Simulation summary

crystal, system, functional, remark, stable charge state at the VBM of amorphous HfO2 [e], stable charge state at the CBM of amorphous HfO2 [e]
near-interface oxygen vacancy in a-HfO2/a-Al2O3, "5.0 Å into the amorphous Al2O3 from interface 1, at a site bonded to 3 Al", HISS, one site in one model; shallow levels aren't counted; includes a wider rearrangement of the stack; a lower state of another sort isn't counted; a lower structure may be missing, 2, 0.00
O vacancy with Mg in place of Hf beside it near the interface of amorphous HfO2 on amorphous SiO2, 0.3 Å into the amorphous HfO2 from interface 1, TASK, one site in one model; shallow levels aren't counted, 0.00, -2